{"compound": "antipolar o-HfO2 (010) film (Pbca, freestanding, 6 cation layers thick)", "system": "Miller indices referred to a 10.0 × 5.2 × 5.0 Å cell, NH substituted for O, 2 per 50 Å² surface cell on each side", "method": "one-shot HSE06 on r2SCAN+rVV10 orbitals and geometries", "remark": "not checked against measurements", "surface energy (mean of both faces, relative to the crystal and free NH3 and H2O at 0 K) [J/m2]": 2.3, "energy relative to the bulk monoclinic (P21/c) phase and free NH3 and H2O at 0 K [meV per cation]": 653.8, "energy of the crystal that it was cut from relative to the bulk monoclinic (P21/c) phase [meV per cation]": 56.9}
{"compound": "free-standing (112) slab of tetragonal (P42/nmc) ZrO2 with 16 cation layers", "system": "3.6 x 3.6 x 5.2 Å reference cell for hkl, uncovered surfaces", "method": "r2SCAN+rVV10", "remark": "not checked against measurements; it may have no barrier to the lower form; only metastable", "surface energy (mean of both faces) [J/m2]": 1.9, "energy relative to the bulk monoclinic (P21/c) phase [meV per cation]": 336.0, "energy above the lowest structure found for this film [meV per cation]": 27, "magnitude of the difference between its faces' vacuum levels [eV]": 0.01}